{"formula": "K2FeP2O6", "sg": "C2/m", "xc": "r²SCAN+U", "hole effective mass along the b axis [m0]": 9.0, "hole mass along the a-axis [m0]": 23}
{"formula": "KZnPO4", "sg": "Pna21", "xc": "DFT (r2SCAN)", "hole effective mass along the b axis [m0]": 6.8, "mh* (∥ c) [m0]": 13, "hole mass along the a-axis [m0]": 28}
{"formula": "rhombohedral K2TlSc3F12", "sg": "R-3m", "xc": "DFT (r2SCAN)", "hole effective mass in the ab plane [m0]": 8.6, "mh* (∥ c) [m0]": 6.0}
{"formula": "hexagonal CsCeSeS", "sg": "P-6m2", "xc": "r²SCAN+rVV10", "hole effective mass in the ab plane [m0]": 29}
{"formula": "NH4MgBr3", "sg": "P63", "xc": "r²SCAN+rVV10", "hole effective mass in the ab plane [m0]": 2.7, "mh* (∥ c) [m0]": 3.3}
{"formula": "monoclinic Tl3Nd2YTe6", "sg": "C2/m", "xc": "r²SCAN+rVV10", "out-of-plane hole effective mass (⊥ ab) [m0]": 0.18, "hole effective mass along the b axis [m0]": 0.25, "hole mass along the a-axis [m0]": 0.25}
{"formula": "monoclinic RbGd(SO4)2·H2O", "sg": "P2_1/c", "xc": "DFT (r2SCAN)", "hole effective mass along the b axis [m0]": 26, "effective hole mass 7° away from the [101] direction [m0]": 27, "effective hole mass 8° away from the [10−1] direction [m0]": 50}
{"formula": "monoclinic Ag3SnP7", "sg": "P2_1/m", "xc": "DFT (r2SCAN)", "hole effective mass along the b axis [m0]": 0.35, "effective hole mass 10° away from the [10−1] direction [m0]": 1.0, "effective hole mass 9° away from the [101] direction [m0]": 1.4}
{"formula": "orthorhombic Np2O(PO4)2", "sg": "Cmce", "xc": "DFT (r2SCAN)", "hole effective mass along the b axis [m0]": 3.3, "hole mass along the a-axis [m0]": 24}
{"formula": "trigonal KHgSbBr6", "sg": "P312", "xc": "r²SCAN+rVV10", "hole effective mass in the ab plane [m0]": 5.7, "mh* (∥ c) [m0]": 1.8}
{"formula": "LiCr5Se8", "sg": "Cm", "xc": "DFT (r2SCAN)", "hole effective mass along the b axis [m0]": 1.8, "effective hole mass 11° away from the [10−1] direction [m0]": 2.7, "effective hole mass 28° away from the [101] direction [m0]": 8.3}
{"formula": "CsRbHBr3", "sg": "Cmcm", "xc": "r²SCAN+rVV10", "mh* (∥ c) [m0]": 1.6, "hole mass along the a-axis [m0]": 30}